crystal; symmetry; system; theory; remark; result
CoNi₂AgAl₄; P4/mmm; v_{Co} (q = 0) center, 32 atoms per supercell, pure elements as reference; r2SCAN+rVV10; -; formation energy 0.95 eV
ordered W₀.₂Mo₀.₈Ge₂; Fmmm; Bi_{Ge} center (next to 5 Ge, 2 Mo and 3 W), on 1 of 30 sublattice sites; DFT-r2SCAN; -; DOS near E_F (about ±0.4 eV) 0.223 states/eV per atom
ordered Hf₀.₆Ti₀.₄S₂; C2/m; two-dimensional crystal, 1-layer slab; HSE06+D3(BJ); -; ionization potential 6.74 eV
VPt3S3Se5; Cm; sheet, 1 layer; r2SCAN+D3(BJ); doubtful; electron affinity 5.16 eV
argyrodite Li₆PO₅Cl; -; Clᵢ (q = 0) center, 52-atom simulation cell; BEEF-vdW; -; "net spin magnetisation per cell 1 Bohr magnetons; largest on-site spin moment 0.360 Bohr magnetons"
Mg₂Ni₃O₈; C2/m; -; DFT-HSE06; -; "mass density 4.703 g/cc; average nearest-neighbor distance 1.862 Å; unit-cell parameter a 9.916 Å; lattice constant b 5.566 Å; cell length c 4.730 Å; β angle of the conventional unit cell 107.5 degrees"
rock salt InP; -; Sn_{P} center, on 1 of 27 sublattice sites; DFT-HSE06; doubtful; DOS near E_F (about ±0.4 eV) 0.318 states/eV per atom
Sc₄Os₇Ge₆; Im-3m; Mg_{Sc} center, on 1 of 8 sublattice sites; SOGGA; -; substitution energy 2.12 eV
Ru3ZnSi2; P4/mmm; -; DFT-PBEsol; -; heat of formation -0.52 eV per atom
LaRhPdP2; -; (100) film, about 8 Å thick (on the ordered crystal's own axes), with Nd for the outermost La; DFT-PBEsol; -; net magnetic moment μ 0.34 Bohr magnetons per atom
RhSb₃S₈; R-3m; two-dimensional crystal, number of layers: 2; r2SCAN+D3(BJ); -; theoretical energy band gap 0.00 eV
TiW₇; Im-3m; -; DFT-r2SCAN; -; DOS near E_F (about ±0.4 eV) 0.431 states/eV per atom
Y₅Ru₄Ga; P4/mmm; (110) surface plane, film 9.6 angstroms in thickness; DFT-HSE06; -; theoretical energy band gap 0.00 eV
Pd₃Ga; P6₃/mmc; -; DFT-PBEsol; -; heat of formation -0.47 eV per atom
MgLa₂Co₂; Immm; (010) surface plane, film 11.4 angstroms in thickness; rMS-RPBEl; -; WF 3.12 eV
ordered LaCuAl₂.₅Ga₀.₅; Amm2; -; MACE-MPA-0 (machine-learned potential); -; bulk modulus 78 GPa
YPt₂GaGe; P4/nmm; (100) surface plane, film 8.3 angstroms in thickness; DFT-PBEsol; doubtful; DOS near E_F (about ±0.2 eV) 0.475 states/eV per atom
YAu₂; I4/mmm; (001) surface plane, film 17.9 angstroms in thickness; DFT-HSE06; -; DOS near E_F (about ±0.2 eV) 0.438 states/eV per atom
YPd₃Au₄; I4/mmm; (100) surface plane, film 4.1 angstroms in thickness; DFT-r2SCAN; doubtful; DOS near E_F (about ±0.2 eV) 0.437 states/eV per atom
YScTa₂O₈; C2; N_{O} center (site 4 of 4), on 1 of 16 sublattice sites; DD-r2SCANH; doubtful; theoretical largest energy gap near the Fermi level 3.112 eV
Hf3RuZn2; P4/mmm; -; DFT-HSE06; -; DOS near E_F (about ±0.2 eV) 0.168 states/eV per atom
CuInCrS4; Imma; Ag substituting for Cu, 1 in 4; TM; doubtful: it includes the strain energy of another functional's geometry; substitution energy 0.49 eV
Cd₂TaN₃; C2/m; -; DFT-r2SCAN; -; mean atomic volume 12.6 Å3/atom
AgIn₄; I4/m; (100) surface plane, film 3.4 angstroms in thickness; DFT-PBEsol; -; theoretical energy band gap 0.00 eV